Simulation summary

compound  space group  system  functional  remark  result
MgZn3O4  Pm  neutral Zn vacancy (site 2 of 3), 32-atom cell  DFT (PBEsol)  -  mean radial shift ⟨Δr⟩ of the defect's first neighbours (negative if inward) 0.194 angstrom; largest displacement of a host atom 0.216 angstrom
hafnium diselenide  -  isolated sheet  MS2  -  EA 5.03 eV
rutile hafnium oxide  -  neutral point defect V_Hf, 24-atom cell, O-rich  DFT (PBEsol)  -  ΔE_f 6.76 eV
tetragonal zirconia(100) slab  -  7.2 Å film  DFT (PBEsol)  -  E_vac − E_VBM 5.91 eV
HfZr3CN3  Pmmm  point defect W_Hf, 1 in 4  DFT (PBEsol)  -  average DOS within approximately ±0.4 eV of the Fermi level 0.282 states/eV per atom
orthorhombic palladium disulfide(010) slab  -  8.4 Å film  DFT (PBEsol)  -  EA 4.88 eV
half-Heusler TiPtGe  F-43m  (110) surface, 6.4 Å film  DFT (PBE)  -  avg. NN distance r_NN 2.541 angstrom; vertical distance between the film's topmost and bottommost nuclei 4.405 angstrom; shortest nearest-neighbor distance 2.501 angstrom
W3Mo2(010) slab  Fmmm  6.8 Å film  DFT (PBEsol)  doubtful: it includes the strain energy of another functional's geometry  surface formation energy 3.61 J/m²